- PdNi (space group No. 187), (101̄0)-plane biaxial strain: -1.5%: SCAN N(E) within ~0.2 eV of EF 1.102 states/eV per atom, mean carrier speed at the Fermi energy 2.819 10⁵ m/s, spin polarization ratio near the Fermi energy -76.23 %, maximum local spin moment 0.982 Bohr magnetons
- rock-salt VH (space group No. 225): DFT (PBE) N(E) within ~0.2 eV of EF 0.819 states/eV per atom, mean carrier speed at the Fermi energy 2.937 10⁵ m/s